unsupported 6-cation-layer Hf0.5Zr0.5O2 (001) slab cleaved from the antipolar Pbca phase, indexing cell 10.0 × 5.2 × 5.1 Å, alternate-plane Hf/Zr order, substitution per face: 2 NH for O per 53 Å² / one-shot HSE06 on r2SCAN+rVV10 orbitals and geometries (remark: not checked against measurements; the bare film is only metastable; sensitive to the arrangement of H) / ΔIP vs. bare film (bulk VBM reference, mean of both surfaces) -0.19 eV
hydroxylated α-cristobalite SiO2(101) with 4.9 single silanols per nm², etch step (*O)2SiF2 + HCl(g) + H2O(g) → (*O)SiClF2 + *OH + H2O(g) (HCl breaking the Si-O back bond, with H2O as the proton's relay; once the site has reacted with 1 HF), 1.63 nm² surface cell / r2SCAN+rVV10 (remark: not checked against measurements; a proton is already shared or passed in the adsorbed state) / combined adsorption energy of the two reactant molecules before reaction (negative = exothermic) -1.03 eV
interstitial N near the interface of amorphous HfO2 on amorphous In3GaZn2O8, 0.6 Å into the amorphous In3GaZn2O8 from interface 2, bonded to 2 O at charge +3, bonded to 2 Hf + 1 In + 1 O at charge -1 / HISS (remark: one site in one model; a metastable level in HSE06; the glass itself may hold the carrier; includes a wider rearrangement of the stack; not converged with the cell's size; the same calculation in HSE06 missed its lab check) / (+2/0) charge transition level above the VBM of amorphous In3GaZn2O8 2.52 eV
nickel monosilicide (space group Pnma), I diffusing interstitially, stable site: I in place of Si, Si pushed out, slowest path, the [001] direction / PBEsol + harmonic transition-state theory on rescaled r2SCAN geometries and vibrations (remark: not checked against measurements; the lowest interstitial has a host atom off its site, which may take a high barrier to reach; the small cell strains the interstitial, raising its energy; the small cell strains the saddle, raising its energy; one saddle of the network is mostly a move of host atoms, with an assumed prefactor; most of the impurity would be trapped at vacancies, so a measured diffusivity would be lower) / base-10 logarithm of the diffusivity D (m²/s) at 100 °C -38.0 / base-10 logarithm of the diffusivity D (m²/s) at 400 °C -24.0 / base-10 logarithm of the diffusivity D (m²/s) at 800 °C -17.6 / activation energy for diffusion from the Arrhenius slope at 400 °C 2.31 eV / log₁₀ of the diffusivity prefactor in m²/s at 400 °C -6.7
clean Al(111) surface, Al atom (in CH3Al; bonded to C, and to 3 Al of the surface) of the adsorbed product of the step AlMe2* → AlMe* + Me* (earlier: AlMe3 monomer dissociates at its bond to Me), surface coverage 0.91 nm⁻² / r2SCAN on r2SCAN+rVV10 geometries (remark: the product may have lower forms) / Bader effective charge of aluminum in the ground state 0.88 e / final-state Bader charge of Al, including the core-hole charge -0.52 e / core-hole-induced increase in the adsorbate's Bader electron count (overestimates CT) 2.23
amorphous Ga-Zn oxide (Ga:Zn = 1:1), Zn atom (bonded to 3 O; to 4 O without the defect; 1.82 Å from the defect) at an O vacancy (charge 0; the missing O was bonded to 4 Zn; nearest metals Zn at 1.8 Å, Zn at 1.8 Å, Zn at 1.9 Å, Zn at 3.0 Å and Ga at 3.3 Å) / r2SCAN (remark: such values missed their lab check; a learned potential made the glass) / ⁶⁷Zn quadrupolar coupling constant C_Q 23.2 MHz / EFG tensor asymmetry 0.82
second transition state in the aqueous cleavage of the Ga-O bond of Ga(OH)2(H2O)-OGa(OH)2(H2O) (a cluster model of Ga2O3) by two HF, 3 further explicit waters, etchant at 1 mol/L, its parts already together, a path on which the metal first binds the new group; at this point: Ga-F forms / B3LYP-D4/C-PCM / imaginary-mode frequency ν_i (magnitude) 52 cm-1 / ∠(incoming group···central atom–leaving group) 76 degrees
homogeneous gas reaction VOCl3 + SiH2Cl2 → V(SiH2ClO)Cl4 (addition route) / transition-state theory with Eckart tunneling on r2SCAN-D4//ωB97X-D3(BJ) (remark: not checked against measurements; may be far slower at low pressure) / log₁₀ of the second-order rate constant (cm³ molecule⁻¹ s⁻¹) in the infinite-pressure limit at 100 °C -29.3 / log₁₀ of the second-order rate constant (cm³ molecule⁻¹ s⁻¹) in the infinite-pressure limit at 200 °C -26.2 / log₁₀ of the second-order rate constant (cm³ molecule⁻¹ s⁻¹) in the infinite-pressure limit at 300 °C -24.2 / log₁₀ of the second-order rate constant (cm³ molecule⁻¹ s⁻¹) in the infinite-pressure limit at 400 °C -22.8
hydroxylated monoclinic ZrO2(-111), with 4.5 bridging OH per nm², surface O atom (bonded to H and Zr, and to Si of the adsorbate; 0.9 Å above the adsorbate-free surface's top heavy atom) beside intact adsorbed Si(nPr)Cl3, coverage 0.75 per nm² / r2SCAN ΔSCF on r2SCAN+rVV10 geometries (remark: its lab check passed, but had no case like this; partly dissociated, with a bond stretched by over 18%; at best metastable, as a reacted form is lower; a bond of the surface opens) / E_B(O 1s) (adsorbate-free surface E_vac = 0, calibrated to one experimental line) 537.20 eV / O 1s chemical shift referenced to the substrate's own O 1s line 2.54 eV / initial-state O 1s chemical shift referenced to the substrate signal 1.19 eV / final-state (screening) contribution to the O 1s binding energy shift from the substrate line 1.35 eV
In at the Σ5 (310)[001] symmetric tilt grain boundary in fcc Ir, one solute atom per 0.94 nm² / PBEsol (remark: only its sign in r2SCAN was checked against measurements) / Rice-Wang strengthening energy per solute atom (positive = strengthening, negative = embrittling), solute in its most stable site on either fracture surface -1.65 eV
Ni2Al3 (space group P-3m1), Co_Ni center, chemical potentials bounded by the elemental phases or spontaneous vacancy formation, competing compounds not considered / PBEsol on r2SCAN geometries (remark: not checked against measurements) / Co impurity formation energy in the Ni-rich limit, referenced to bulk Co 0.34 eV / Co impurity formation energy in the Al-rich limit, referenced to bulk Co -1.21 eV
amorphous In-Ga-O with In:Ga = 1:2, O atom (bonded to 3 Ga; 3.16 Å from the defect) at interstitial H (charge +1; as a hydroxyl; nearest metals Ga at 2.5 Å, Ga at 2.7 Å, Ga at 2.7 Å, In at 2.7 Å and Ga at 3.3 Å) / LAK on r2SCAN geometries (remark: such values missed their lab check; a learned potential made the glass) / C_Q (e²qQ/h) of ¹⁷O 6.07 MHz